Calculations on DyInI₃Cl (P2₁/c) with r2SCAN+rVV10 yield a bulk modulus of 13 GPa.
Calculations on LiTiIrSi (F4̄3m) with r²SCAN yield an energy of formation of -0.92 eV per atom.
Calculations on hexagonal dinickel silicide with r²SCAN yield a least Grüneisen parameter of a zone-centre line above 50 cm⁻¹ of -0.73, a highest zone-centre line's Grüneisen parameter of 1.62, a highest zone-centre line's slope with pressure of 2.95 cm⁻¹ per GPa, a highest vibration at Γ, without the longitudinal shift of 409 cm⁻¹, a highest Raman-active line's slope with pressure of 2.95 cm⁻¹ per GPa and a bulk modulus under hydrostatic pressure of 225 GPa.
Calculations on YWMoO₆ (P312) with HSE06, on the structure from r2SCAN yield an electronic permittivity of 5.51.
With r2SCAN+rVV10, we obtain for Cs₆In₃As₅ (Cmce) a calculated least direct gap of 0.73 eV.
Calculations on Na2PtH4 (I4/mmm) with r²SCAN yield a net moment of 0.00 μB per atom.
In experiments on GeSe (Pnma), the density is 5.6 g/cm³. Calculations on α-germanium selenide with optB86b-vdW yield a density of 5.32 g/cm³ and an energy above competing phases of 16 meV/atom.
With r²SCAN, we obtain for Ga₂CN (P4̄m2) a bulk modulus of 167 GPa.
Calculations on NdZn₂Si₂ (I4/mmm) with r²SCAN yield a bulk modulus of 92 GPa.
With r²SCAN, we obtain for Sc₄O₃N (R3̄m) a bulk modulus of 194 GPa.
With rev-vdW-DF2, we obtain for Rb₄Na₂PdGe₂S₈ (P1̄) a net moment of 0.00 μB per atom.
Calculations on Ti3Fe5ZnSn3 (P3m1) with r2SCAN+rVV10 yield a largest atomic moment of 2.08 μB, a magnetisation of 0.00 T and a size of the spin polarisation at Fermi level of 0.00 %.
With HSE, we obtain for DyAgSe₂ (I4₁md) (remark: without spin-orbit coupling) a complexity factor of the holes in HSE06 of 6.9, a hole mass in HSE06, in the lightest direction of 0.29 mₑ, a hole mass in HSE06, in the heaviest direction of 4.16 mₑ, a least vertical distance from the holes' band to the next, near its edge, in HSE06 of 0.00 eV, an assured complexity factor of the holes in HSE06 of 6.9 and an assured density-of-states mass of the holes in HSE06 of 1.51 mₑ.
Calculations on the (101̄4) surface plane of NF₃ (nitrogen trifluoride) (R3m) with r2SCAN+rVV10 yield a surface energy of 0.08 J/m².
With r²SCAN, we obtain for ZnBeO₂ (Pna2₁) a density of 4.91 g/cm³, an energy above competing phases of 27 meV/atom and a cohesive energy of 5.02 eV/atom.
With r²SCAN, we obtain for TaMnCo₄ (P3m1) a density of 10.49 g/cm³, an energy above competing phases of 90 meV/atom, a cohesive energy of 5.12 eV/atom and a states at Fermi level of 0.73 per eV per atom.